Mo(110) (clean surface), surface Mo atom (bonded to 10 Mo, and to N of the adsorbate; 0.1 Å above the adsorbate-free surface's top heavy atom) beside intact adsorbed SiH3(NEt2), coverage 0.89 per nm² by PBEsol ΔSCF on r2SCAN+rVV10 geometries (remark: its lab check passed, but had no case like this; at best metastable, as a reacted form is lower) → binding energy of the Mo 3d5/2 photoemission line (zero at the Fermi level, calibrated using one measured line) 227.82 eV, Mo 3d5/2 CLS relative to the substrate component -0.07 eV